Computed values

Q: What does HSE06 on r2SCAN geometries give for an O atom (neighbours Ga at 1.92 Å (which has 4 O), Zn at 1.97 Å (4 O), In at 2.13 Å (5 O), Zn at 2.25 Å (5 O); 2.48 Å from the defect) at an O vacancy (charge 0; the missing O was bonded to 3 In and 1 Ga; nearest metals Ga at 1.8 Å, In at 2.0 Å, In at 2.3 Å, In at 2.6 Å and Ga at 3.6 Å) in glassy InGaZnO4 (remark: such values missed their lab check; a learned potential made the glass; it may ionize in a larger cell)?
A: The ¹⁷O QCC (C_Q) is 2.24 MHz and the η (EFG) is 0.58.